According to PBE0, a Sc_Hf-Sn_Hf pair in monoclinic hafnium dioxide has a transition level ε(2+/0) measured from the VBM of 0.57 eV, an acceptor ionization energy (0/-) of 0.93 eV and a transition level ε(-/3-) measured from the VBM of 5.08 eV.

At the r2SCAN with HSE06 band edges level, a Be_B center in lead tetraborate (Pmn2_1, #31) (site 4b at 0.25 0.82 0.97) (remark: further charges may be stable) shows an acceptor ionization energy (0/-) of 0.84 eV and a transition level ε(0/-) measured down from the CBM of 4.78 eV.

At the r2SCAN+rVV10 with HSE06 band edges level, a Na_Rb center in rock salt rubidium hydride (Fm-3m, #225) (remark: further charges may be stable) shows a transition level ε(2+/0) measured from the VBM of 1.34 eV and a transition level ε(2+/0) measured down from the CBM of 2.56 eV.

According to HSE06, a Va_O center in neodymium iodate (P2_1/c, #14) (site 4e at 0.33 0.59 0.88) (remark: 4f levels left out) has a transition level ε(2+/0) measured from the VBM of 1.72 eV and a transition level ε(2+/0) measured down from the CBM of 3.19 eV.

At the r2SCAN with HSE06 band edges level, a vanadium-for-niobium substitution in monoclinic aluminium niobate (remark: Its formation energy is below zero at every Fermi level, so either the crystal takes up this defect in bulk, or a competing phase that would limit it isn't listed) shows an acceptor ionization energy (0/-) of 3.25 eV and a transition level ε(0/-) measured down from the CBM of 1.42 eV.

At the HSE06 level, a Va_Cd center in Cd4OS3 (Pmn2_1, #31) (site 4b at 0.23 0.68 0.0) shows a transition level ε(4+/3+) measured from the VBM of 0.41 eV, a transition level ε(4+/3+) measured down from the CBM of 1.36 eV, a transition level ε(3+/2+) measured from the VBM of 0.62 eV, a transition level ε(3+/2+) measured down from the CBM of 1.15 eV, a transition level ε(2+/0) measured from the VBM of 1.11 eV and a transition level ε(2+/0) measured down from the CBM of 0.66 eV.

At the HSE06 level, a Si_V center in strontium metavanadate (C2/m, #12) (remark: The perfect crystal gains by a distortion that a defect or a carrier set off in another calculation, so it is probably unstable at 0 K, and these numbers are for the undistorted form) shows a transition level ε(2+/+) measured from the VBM of 0.68 eV, a transition level ε(2+/+) measured down from the CBM of 3.32 eV, a transition level ε(+/-) measured from the VBM of 1.80 eV and a transition level ε(+/-) measured down from the CBM of 2.19 eV.

At the r2SCAN with HSE06 band edges level, an As_Sn center in chalcopyrite BeSnAs2 (I-42d, #122) shows a transition level ε(+/0) measured from the VBM of 0.55 eV and a donor ionization energy (+/0) of 0.79 eV.

According to HSE06, a Ge_Al center in BaAl2Ge2O8 feldspar (site 8f at 0.08 0.13 0.53) has a transition level ε(+/-) measured from the VBM of 4.72 eV and a transition level ε(+/-) measured down from the CBM of 1.21 eV.

At the HSE06 level, a Li_Zn center in Zn5Se4S (R3m, #160) (site 3a at 0 0 0) shows an acceptor ionization energy (0/-) of 0.11 eV and a transition level ε(0/-) measured down from the CBM of 2.34 eV.

According to DD-RSH-CAM, H vacancy in C2H10N2O6P2Zn2 (P21/c) (site 4e at 0.14 0.58 0.93) (remark: further charges may be stable) has a transition level ε(+/0) measured from the VBM of 4.64 eV, a donor ionization energy (+/0) of 5.20 eV, an acceptor ionization energy (0/-) of 7.18 eV and a transition level ε(0/-) measured down from the CBM of 2.66 eV.

At the r2SCAN+rVV10 with HSE06 band edges level, a Va_Te center in Y2TeSe2 (Immm, #71) (remark: further charges may be stable) shows a transition level ε(2+/+) measured from the VBM of 1.48 eV and a transition level ε(2+/+) measured down from the CBM of 0.66 eV.

According to HSE06, a Va_S center in As2SeS2 (P2_1/c, #14) (site 4e at 0.37 0.63 0.38) (remark: further charges may be stable) has a transition level ε(2+/0) measured from the VBM of 0.45 eV and a transition level ε(2+/0) measured down from the CBM of 1.35 eV.

According to DD-RSH-CAM, a S_O center in Gd2S3-type yttrium(III) oxide (site 4c at 0.03 0.25 0.39) (remark: further charges may be stable) has a transition level ε(4+/2+) measured from the VBM of 2.00 eV, a transition level ε(4+/2+) measured down from the CBM of 3.38 eV, a transition level ε(2+/0) measured from the VBM of 2.14 eV and a transition level ε(2+/0) measured down from the CBM of 3.24 eV.

At the r²SCAN level, an Al_Si-Y_Hf pair in hafnium orthosilicate (I4_1/amd, #141) (remark: the host may rearrange around Al_Si–Y_Hf(+1)) shows a transition level ε(+/-) measured from the VBM of -0.38 eV.

According to r2SCAN with HSE06 band edges, a Cl_O center in ditellurium pentoxide (P2_1, #4) (site 2a at 0.12 0.35 0.49) has a transition level ε(+/-) measured from the VBM of 2.59 eV and a transition level ε(+/-) measured down from the CBM of 0.58 eV.

According to r2SCAN+rVV10 with HSE06 band edges, a Se_Bi center in YBiSe3 (P2_1/m, #11) has an acceptor ionization energy (0/-) of 0.94 eV, a transition level ε(0/-) measured down from the CBM of 0.98 eV, a transition level ε(-/3-) measured from the VBM of 1.14 eV and a transition level ε(-/3-) measured down from the CBM of 0.78 eV.

At the r2SCAN with HSE06 band edges level, Ba vacancy in BaSr4Au2O8 (I4/mmm) (remark: further charges may be stable) shows a transition level ε(-/2-) measured from the VBM of 0.81 eV and a transition level ε(-/2-) measured down from the CBM of 2.21 eV.

At the HSE06 level, a H_i center in bismuth disulfide (C2/m, #12) shows a transition level ε(+/-) measured from the VBM of 1.37 eV and a transition level ε(+/-) measured down from the CBM of 0.33 eV.

At the r2SCAN+rVV10 with HSE06 band edges level, a Ge_P center in In4AsP3 (Amm2, #38) (site 2b at 0.5 0 0.37) shows an acceptor ionization energy (0/-) of 0.14 eV and a transition level ε(0/-) measured down from the CBM of 0.96 eV.

According to r2SCAN with HSE06 band edges, a P_B center in wurtzite boron phosphide (P6_3mc, #186) has a transition level ε(2+/+) measured from the VBM of 0.81 eV, a transition level ε(2+/+) measured down from the CBM of 0.90 eV, a transition level ε(+/0) measured from the VBM of 1.41 eV and a donor ionization energy (+/0) of 0.30 eV.

According to r2SCAN with HSE06 band edges, an Al_Si center in olivine-type Mg2SiS4 (remark: further charges may be stable) has an acceptor ionization energy (0/-) of 0.69 eV and a transition level ε(0/-) measured down from the CBM of 3.34 eV.

At the HSE06 level, a F_O center in praseodymium indate perovskite (site 4c at 0.45 0.25 0.62) (remark: 4f levels left out) shows a transition level ε(+/0) measured from the VBM of 4.19 eV and a donor ionization energy (+/0) of 0.01 eV.

At the r2SCAN+rVV10 with HSE06 band edges level, a Va_Se center in WMo2Te2Se4 (P3m1, #156) (site 1a at 0 0 0.39) shows an acceptor ionization energy (0/-) of 0.55 eV and a transition level ε(0/-) measured down from the CBM of 0.31 eV.